First-principles data

HSE06 hybrid DFT predicts that Pb2TlCsCl6 in R3 has a theoretical E_g of 3.52 eV.
sX-LDA predicts that BaSeI in Immm (fixed BaTeI cell) has a theoretical E_g of 2.54 eV.